Computed values

Within DFT (LDA), tetragonal (P42/nmc) ZrO2 with Y on 12.5% of the cation sites and compensating vacancies on 3.12% of the O sites (clamped to the polar phase's (001) plane at -2% biaxial strain, in its own lowest orientation, one quasi-random Zr28Y4O62 cell) (remark: the same calculation in r2SCAN+rVV10 missed its lab check) is found to have a mean static permittivity (at fixed strain) of 30.3, a static permittivity normal to the film (at fixed strain, with its fourfold axis along the film's normal) of 25.8, a lowest principal static permittivity (at fixed strain) of 25.8, a middle principal static permittivity (at fixed strain) of 31.8 and a highest principal static permittivity (at fixed strain) of 33.4.
C on Ga's site with added H near the interface of Si3N4 on the polar faces of GaN (5.7 Å into the GaN from interface 1, the Ga face, (0001), of GaN against Si3N4) was studied in DFT-r2SCAN (remark: one site in one model; the passivant doesn't stay bonded at the defect; the same calculation in HSE06 missed its lab check), where its transition level above valence band of GaN (+2/0) equals 1.69 eV.